## 6-layer stack of BN in Ab Bc Ab Bc Ca Ab stacking, sites lettered from the bottom, anions in capitals
HSE06-D3(BJ) on r²SCAN+rVV10 geometries results
remark: not checked against measurements
electrostatic potential step Δφ across the slab (vacuum above minus below): 345.7 mV
2D electric polarization along the upward surface normal: 3.061 pC/m

## CdI$_{2}$-structured CaBr$_{2}$ homobilayer in antiparallel AbC AcB stacking, sites lettered from the bottom, anions in capitals
HSE06-D3(BJ) on r²SCAN+rVV10 geometries results
remark: not checked against measurements
electrostatic potential step Δφ across the slab (vacuum above minus below): -37.5 mV

## AbbA BccB stacking of GaSe-type Ga$_{2}$SSe (Se-Ga-Ga-S from the bottom) on GaSe-type Ga$_{2}$SSe (S-Ga-Ga-Se from the bottom), sites lettered from the bottom, anions in capitals
optB86b-vdW results
remark: not checked against measurements
electrostatic potential step Δφ across the slab (vacuum above minus below): -23.6 mV
rigid-layer shear mode frequency: 14.0 cm^-1
interlayer breathing frequency ω$_{LB}$ in the rigid-layer model: 27.0 cm^-1
change in average atomic-site electrostatic potential from the bottom layer to the top layer: -23.2 mV

## ZrSSe(Se-Zr-S)/SnS$_{2}$ in AbC CbA stacking, ZrSSe on top and its atoms listed from the bottom, sites lettered from the bottom, anions in capitals, strained to a common lattice
rev-vdW-DF2 results
remark: not checked against measurements
electrostatic potential step Δφ across the slab (vacuum above minus below): -51.8 mV

## bilayer of α-In2Se3-type Al2Se3 (fourfold side down) in AbBcA CbBaC stacking, sites lettered from the bottom, anions in capitals
rev-vdW-DF2 results
remark: not checked against measurements; rough, as the gap is nearly or fully closed
electrostatic potential step Δφ across the slab (vacuum above minus below): -3295.7 mV
rigid-layer shear mode frequency: 13.3 cm^-1
interlayer breathing frequency ω$_{LB}$ in the rigid-layer model: 26.0 cm^-1

## bilayer of GaSe-type Ga2SeTe (Se-Ga-Ga-Te from the bottom) in AbbA BccB stacking, sites lettered from the bottom, anions in capitals
HSE06-D3(BJ) on r²SCAN+rVV10 geometries results
remark: not checked against measurements
electrostatic potential step Δφ across the slab (vacuum above minus below): 636.0 mV

## bilayer of GaSe-type GaInSe2 (Se-Ga-In-Se from the bottom) on ZrSe2 in AbC CaaC stacking, sites lettered from the bottom, anions in capitals, strained to a common lattice
HSE06-D3(BJ) on r²SCAN+rVV10 geometries results
remark: not checked against measurements
electrostatic potential step Δφ across the slab (vacuum above minus below): -196.0 mV

## CdCl$_{2}$ on SnSe$_{2}$ in antiparallel AbC CbA stacking, sites lettered from the bottom, anions in capitals, strained to a common lattice
optB86b-vdW results
remark: not checked against measurements
electrostatic potential step Δφ across the slab (vacuum above minus below): 47.6 mV

## AbC AbC-stacked HfSSe/HfS$_{2}$ heterobilayer with HfSSe on top, ordered S-Hf-Se from the bottom, sites lettered from the bottom, anions in capitals, strained to a common lattice
optB86b-vdW results
remark: not checked against measurements
electrostatic potential step Δφ across the slab (vacuum above minus below): 6.8 mV
rigid-layer shear mode frequency: 16.1 cm^-1
interlayer breathing frequency ω$_{LB}$ in the rigid-layer model: 31.2 cm^-1

## bilayer of GaSe-type GaInS2 (S-In-Ga-S from the bottom) on SnSe2 in AbC AccA stacking, sites lettered from the bottom, anions in capitals, strained to a common lattice
optB86b-vdW results
remark: not checked against measurements
electrostatic potential step Δφ across the slab (vacuum above minus below): 281.7 mV
rigid-layer shear mode frequency: 14.4 cm^-1
interlayer breathing frequency ω$_{LB}$ in the rigid-layer model: 27.7 cm^-1

## SnSSe (Se-Sn-S from the bottom) on PtSe$_{2}$ bilayer midway between AbC AcB and AbC BaC stacking, sites lettered from the bottom, anions in capitals, strained to a common lattice
rev-vdW-DF2 results
remark: not checked against measurements
electrostatic potential step Δφ across the slab (vacuum above minus below): -245.4 mV

## bilayer of PtSSe (S-Pt-Se from the bottom) in AbC BaC stacking, sites lettered from the bottom, anions in capitals
optB86b-vdW results
remark: not checked against measurements
electrostatic potential step Δφ across the slab (vacuum above minus below): 1079.2 mV
rigid-layer shear mode frequency: 20.0 cm^-1
interlayer breathing frequency ω$_{LB}$ in the rigid-layer model: 29.2 cm^-1

## a bilayer of α-In2Se3-type Ga2Te3 (fourfold side down) in AbBcA CbBaC stacking, sites lettered from the bottom, anions in capitals
optB86b-vdW results
remark: not checked against measurements; rough, as the gap is nearly or fully closed; a layer's own planes slip at some shifts, so it may keep its form only by symmetry
electrostatic potential step Δφ across the slab (vacuum above minus below): -875.8 mV
rigid-layer shear mode frequency: 12.8 cm^-1
interlayer breathing frequency ω$_{LB}$ in the rigid-layer model: 19.6 cm^-1

## HfSSe (Se-Hf-S from the bottom) on HfSe$_{2}$ bilayer midway between AbC AcB and AbC BaC stacking, sites lettered from the bottom, anions in capitals, strained to a common lattice
rev-vdW-DF2 results
remark: not checked against measurements
electrostatic potential step Δφ across the slab (vacuum above minus below): 37.0 mV

## HfSSe (S-Hf-Se from the bottom) on ZrS$_{2}$ bilayer midway between AbC AcB and AbC BaC stacking, sites lettered from the bottom, anions in capitals, strained to a common lattice
HSE06-D3(BJ) on r²SCAN+rVV10 geometries results
remark: not checked against measurements
electrostatic potential step Δφ across the slab (vacuum above minus below): -26.6 mV

## AbbA BccB stacking of GaSe-type In$_{2}$SeTe (Te-In-In-Se from the bottom) on GaSe-type In$_{2}$SeTe (Se-In-In-Te from the bottom), sites lettered from the bottom, anions in capitals
optB86b-vdW results
remark: not checked against measurements
electrostatic potential step Δφ across the slab (vacuum above minus below): -37.6 mV
rigid-layer shear mode frequency: 12.4 cm^-1
interlayer breathing frequency ω$_{LB}$ in the rigid-layer model: 21.3 cm^-1
change in average atomic-site electrostatic potential from the bottom layer to the top layer: -37.5 mV

## a bilayer of GaSe-type Ga2SeTe (Te-Ga-Ga-Se from the bottom) on ZrSe2 in AbC CaaC stacking, sites lettered from the bottom, anions in capitals, strained to a common lattice
rev-vdW-DF2 results
remark: not checked against measurements; rough, as the gap is nearly or fully closed
electrostatic potential step Δφ across the slab (vacuum above minus below): 14.6 mV

## bilayer of H-WSeTe (Se-W-Te from the bottom) in AbA AcA stacking, sites lettered from the bottom, anions in capitals
HSE06-D3(BJ) on r²SCAN+rVV10 geometries results
remark: not checked against measurements
electrostatic potential step Δφ across the slab (vacuum above minus below): 1470.7 mV